Calculated properties

With DFT (r2SCAN), we obtain for an O atom (bonded to 2 Ga and 1 Zn; 3.85 Å from the defect) at an O vacancy holding two H (charge 0; as two H on metals; the missing O was bonded to 1 In and 2 Ga; nearest metals Ga at 1.8 Å, In at 2.1 Å, Ga at 2.5 Å, Zn at 3.3 Å and Ga at 3.4 Å) in amorphous In-Ga-Zn oxide (In:Ga:Zn = 2:3:1) (remark: not checked against measurements; a learned potential made the glass; with the core hole its sign may differ) a ΔEB(O 1s, initial state) with respect to the pristine-film O average of -0.15 eV and a defect-induced initial-state shift in the O 1s binding energy of the same atom of -0.02 eV.
With rev-vdW-DF2, we obtain for adsorbed CH3CO on Rh(211) (remark: this method missed its lab check) an E_form (ref. CH4(g), H2O(g), H2(g)) of 1.22 eV.
With HSE06 on r2SCAN+rVV10 geometries, we obtain for a free-standing (010) slab of monoclinic (P21/c) Hf0.5Zr0.5O2 with 6 cation layers (Hf and Zr in alternate planes, with 3 H2O taken up on each face per 27 Å² cell) (remark: not checked against measurements; some molecules are loosely bound and turn easily; sensitive to the arrangement of H; the k-mesh can miss a band edge) an ionization energy (IE) on the side with the higher vacuum energy of 6.63 eV, an ionisation energy I measured to the lower of the slab's two vacuum levels of 6.54 eV, a higher-vacuum-level-side electron affinity of 1.11 eV, a depth of the conduction band minimum below the lower of the two surface vacuum levels of 1.02 eV and a computed energy gap (counting any surface states) of 5.52 eV.
With PBE0-D3(BJ)/SMD//B3LYP-D4, we obtain for the aqueous oxidation of the Si-Si bond of Si(OSiH3)2(SiH3)-SiH3 (a cluster model of silicon under its native oxide) by HO2⁻ (3 further explicit waters, etchant at 1 mol/L, multistep oxidation) (remark: this method missed its lab check) a Gibbs energy change ΔG for forming the prereaction complex from the separated reactants at 25 °C of 24.5 kJ mol⁻¹, a relative Gibbs energy of the intermediate adduct (25 °C, separated reactants taken as zero) of -1.6 kJ mol⁻¹, a Gibbs free energy of TS2 (Si–O bond formation, Si–Si and O–O bond cleavage) relative to the separated reactants at 25 °C of 9.1 kJ mol⁻¹ and a G(product complex) − G(separated reactants) at 25 °C of -532.4 kJ mol⁻¹.
With LAK, we obtain for La in place of Si in the a-SiO2 stack between Ru(0001) electrodes, with an added 1.1 O/nm² (9.6 Å from the electrode's outer plane at interface 1, in the amorphous SiO2, at a site bonded to 4 O, 10.5×10¹³ per cm²) (remark: one site in one model) a formal charge state of the defect at the electrode's EF of -1 e, a ΔN_Bader of the electrode due to the defect (positive for electrons gained) of -0.54 and a Bader partial charge of La of 2.18 e.
With r2SCAN+rVV10, we obtain for one Sc atom on free-standing graphene with a Stone-Wales defect (where it lands) (remark: this method missed its lab check) an out-of-plane distance from the center plane of the sheet of 1.65 Å.
With DFT (r2SCAN), we obtain for Ni incorporated on the Ga sublattice (Ni_Ga) in gallium arsenide a N_unpaired (q = -1) of 2, a N_unpaired (q = -2) of 1, an on-site magnetic moment of Ni in the -1 charge state, integrated over the PAW sphere of 1.12 μB and an on-site magnetic moment of Ni in the -2 charge state, integrated over the PAW sphere of 0.67 μB.
With PBE0-D3(BJ), we obtain for gaseous Co(dmamp)2 (dmamp: 1-dimethylamino-2-methyl-2-propoxo) a permanent dipole moment of 0.05 D, an ε_HOMO of -5.17 eV, a computed HOMO-LUMO separation of 4.92 eV, a zero point energy of 1057.5 kJ mol⁻¹, a standard molar entropy S°_m(298 K) of 597 J/(mol K) and a harmonic wavenumber of the most intense infrared absorption of 3014 cm⁻¹.
With DFT (r2SCAN), we obtain for silicon-doped wurtzite ZnO (2.08% of the cation sites) with 2.08% compensating cation vacancies (stress-free, one quasi-random Zn46SiO48 cell) (remark: not checked against measurements) an a-axis lattice parameter of 3.234 Å and a unit-cell edge c of 5.200 Å.
With ωB97X-D3(BJ), we obtain for gaseous Te(vinyl)⁻ (singlet, anion of: vinyltellurium) a Te(center)–C(ligand) distance of 2.098 Å.
Calculations on an In atom (with a share of the trapped electrons; neighbours O at 2.02, 2.03 and 2.12 Å; nearest metal Ga at 2.80 Å; 1.83 Å from the defect) at an O vacancy (charge 0; the missing O was bonded to 2 In and 1 Ga; nearest metals In at 1.7 Å, Ga at 1.7 Å, In at 1.8 Å, Zn at 3.4 Å and In at 3.8 Å) in amorphous InGaZnO4 of low density (4.75 g/cm³) with DFT (r2SCAN) (remark: such values missed their lab check, which had only other elements; a learned potential made the glass) yield a ¹¹⁵In NMR quadrupolar coupling parameter C_Q of -245 MHz and an EFG asymmetry parameter η of 0.75.
With CCSD(T)//ωB97X-D3(BJ), we obtain for the reaction CHF2CF2CH2F(g) + e⁻ → CHF2CF2CH2⁻(g, weakly bound fragment complex) + F(g) (parent molecule: 1,1,2,2,3-pentafluoropropane) (remark: not checked against measurements) a thermodynamic energy threshold E_thr at 0 K of 2.54 eV.